- Ba₂LaNbO₆ (barium lanthanum niobium oxide) (C2/m), biaxial ε_∥ = -2.4%, (010) plane: DFT-PBEsol direction-averaged hole mass m_h (harmonic mean) 1.328 m₀, total energy per atom referenced to zero strain 14.04 meV/atom, ⟨σ_∥⟩ (tension positive) -6.141 GPa
- NaReO₄ (sodium rhenium oxide) (I4₁/a): DFT-PBEsol direction-averaged hole mass m_h (harmonic mean) 3.106 m₀
- KLaTi₂O₆ (potassium lanthanum titanium oxide) (P4/mmm), [100], [001] shear strain component = +3.6%: DFT (LDA) (remark: doubtful) direction-averaged hole mass m_h (harmonic mean) 1.266 m₀
- Cu₂WS₄ (copper tungsten sulfide), freestanding sheet, uniaxial strain of +2% in the sheet plane, transverse to the shortest primitive vector: DFT-PBEsol direction-averaged hole mass m_h (harmonic mean) 0.556 m₀, total energy per atom referenced to zero strain 2.739 meV/atom, uniaxial stress (tension positive) 1.116 N/m
- Ge₃N₈Sn₃ (R3): DFT-PBEsol (remark: doubtful) direction-averaged hole mass m_h (harmonic mean) 1.785 m₀
- MgZn₃O₄ (magnesium zinc oxide) (Pm): DFT-PBEsol direction-averaged hole mass m_h (harmonic mean) 0.626 m₀
- GaIn₅Se₄Te₂, freestanding sheet: revPBE direction-averaged hole mass m_h (harmonic mean) 0.246 m₀
- InGa₅N₆ (indium gallium nitride) (Cm): DFT-PBEsol direction-averaged hole mass m_h (harmonic mean) 0.386 m₀
- Rb3NbO8 (I-42m), -1% biaxial strain in the (100) plane: DFT-r2SCAN (remark: doubtful) direction-averaged hole mass m_h (harmonic mean) 4.383 m₀
- In₂Ga₃N₅ (indium gallium nitride) (C2): DFT-PBEsol direction-averaged hole mass m_h (harmonic mean) 0.161 m₀
- Mg3GaAlO6 (R3m), +1.5% uniaxial strain along [0001], other dimensions held: DFT-PBE (remark: doubtful) direction-averaged hole mass m_h (harmonic mean) 2.835 m₀
- hexagonal InGaO3 (P63/mmc), -1% biaxial strain in the (0001) plane: mBJ (remark: doubtful) direction-averaged hole mass m_h (harmonic mean) 2.056 m₀